Simulation summary

CCSD(T)//ωB97X-D3(BJ) run on the gas-phase reaction NH3 + Si(OCH3)(OSiH3)3 → CH3OH + Si(NH2)(OSiH3)3, second reactant: a molecular model of a methoxy group; surface modeled: silica (remark: not checked against measurements) finished: enthalpy of reaction at 298 K = 51.1 kJ/mol
a collision-limit estimate on ωB97M-V//PBE0-D3(BJ) run on gas-phase reaction Ta(OH)4 → Ta(OH)3 + OH (remark: not checked against measurements) finished: log₁₀ of the upper-bound high-pressure-limit rate coefficient in s⁻¹ at 200 °C = -29.5, log₁₀ of the upper-bound high-pressure-limit rate coefficient in s⁻¹ at 300 °C = -21.3, log₁₀ of the upper-bound high-pressure-limit rate coefficient in s⁻¹ at 400 °C = -15.6
r2SCAN+rVV10 run on a shorted capacitor of polar (Pca21) Hf0.5Zr0.5O2 (001) between W(110) electrodes, 8 cation planes thick, ordered alloy, bcc W strained to fit the film, abrupt single-domain model, polarization counted from cubic fluorite, with Y in place of all the outermost cations and 1/2 O removed for each outermost cation at its top interface, polarized away from the top interface, at the interface that the polarization points away from (remark: not checked against measurements; the film reconstructed here) finished: distance between the film's outermost cation plane and the first electrode plane = 3.01 Å, electrode rumpling (first atomic layer) = 0.39 Å, σ_Bader (electrode half next to the interface) = 1.49 e/nm², Bader atomic charge averaged over the film's outermost O atoms = -1.27 e, z(outermost O) − z(outermost cations) in the film (z pointing outward) = 1.70 Å
a collision-limit estimate on CCSD(T)//PBE0-D3(BJ) run on gas-phase reaction Sn(iBu)Cl3 → SnCl3 + iBu (remark: not checked against measurements) finished: log₁₀ of the upper-bound high-pressure-limit rate coefficient in s⁻¹ at 200 °C = -11.8, log₁₀ of the upper-bound high-pressure-limit rate coefficient in s⁻¹ at 300 °C = -6.3, log₁₀ of the upper-bound high-pressure-limit rate coefficient in s⁻¹ at 400 °C = -2.3
r2SCAN run on amorphous In-Ga-Zn oxide (In:Ga:Zn = 2:1:2), O atom (bonded to 1 In and 3 Zn; 2.74 Å from the defect) at an O vacancy (charge 0; the missing O was bonded to 1 In, 1 Ga and 2 Zn; nearest metals Zn at 1.5 Å, Ga at 1.7 Å, In at 1.9 Å, Zn at 2.6 Å and Zn at 3.6 Å) (remark: not checked against measurements; a learned potential made the glass; with the core hole its sign may differ) finished: O 1s binding energy shift in the initial-state approximation, relative to the O mean in the pristine film = -0.08 eV, initial-state contribution to the O 1s binding energy shift, referenced to the same atom with no defect present = 0.03 eV
PBEsol run on layered hexagonal (held flat) GaN with Dy on 33.3% of the cation sites, stress-free, one quasi-random Ga32Dy16N48 cell (remark: not checked against measurements) finished: ΔE relative to wurtzite = 238.6 meV per formula unit
LDA run on polar orthorhombic (Pca21) ZrO₂ with Sc on 6.25% of the cation sites and compensating vacancies on 1.56% of the O sites, (111)-oriented film at +2% biaxial strain, single Zr₃₀Sc₂O₆₃ special quasirandom structure (remark: not checked against measurements) finished: mean static dielectric constant at fixed strain = 28.0, out-of-plane static relative permittivity of the film, strain-clamped = 27.5, mean optical dielectric constant = 5.43, static dielectric tensor component ε_11 at fixed strain, with 1 along the long axis a = 22.3, static dielectric tensor component ε_22 at constant strain = 29.2, ε_c at fixed strain (static, polar axis) = 32.5
PBE0-D3(BJ)//ωB97X-D3(BJ) run on gaseous Rh(EtCp)2⁻, triplet, anion of: bis(ethylcyclopentadienyl)rhodium (remark: a ground state's spin is unsure) finished: relative electronic energy of the singlet (triplet = 0) = 0.05 eV
r2SCAN run on amorphous In-Ga-Zn-O (In:Ga:Zn = 2:1:1), Ga atom (bonded to 4 O; 3.34 Å from the defect) at an O vacancy holding one H (charge +1; as H on metal; the missing O was bonded to 1 In, 1 Ga and 1 Zn; nearest metals Ga at 1.8 Å, In at 2.3 Å, Zn at 2.6 Å, Ga at 3.3 Å and Zn at 3.5 Å) (remark: not checked against measurements; a learned potential made the glass; without the cell's charged background, about 0.2 eV higher per unit of positive charge; with the core hole its sign may differ) finished: Ga 1s binding energy shift in the initial-state approximation, relative to the Ga mean in the pristine film = 0.13 eV, initial-state contribution to the Ga 1s binding energy shift, referenced to the same atom with no defect present = 0.04 eV
transition-state theory on r2SCAN+rVV10 run on NiAl(110) with 1.1 chlorine atoms per square nanometre on the terrace, etch step *AlCl + *Cl → AlCl2(g) (the Al is an adatom, and takes Cl from the terrace), cell area 0.92 nm² (remark: not checked against measurements; a higher saddle may lie on the way; the products lie above the transition state) finished: log10[k(25 °C)/s⁻¹] for crossing the barrier = 10.4, log10[k(250 °C)/s⁻¹] for crossing the barrier = 11.3, log10[k(600 °C)/s⁻¹] for crossing the barrier = 11.8
harmonic transition-state theory on rev-vdW-DF2 run on reaction Al(C₂H₅)₂* + TaBr₅* → Al(C₂H₅)₂Br* + TaBr₄* on the Al-terminated Al₃Ta(110) surface (remark: this method missed its lab check on barriers) finished: log10 of the backward rate constant in site⁻¹ s⁻¹ at 300 °C and unit coverages = -0.9
PBEsol run on a 2-atom W cluster on bare β-Mo2N(001), lowest flat-lying form finished: minimum W–W distance within the cluster = 2.47 Å, distance to the nearest surface N atom = 1.95 Å, Bader net charge on the supported cluster (positive = electron-deficient) = 0.11 e, net Hirshfeld spin moment of the cluster = 0.5 Bohr magnetons, metal–support adhesion energy of the whole cluster, with the free cluster held in its adsorbed shape (positive if bound) = 9.25 eV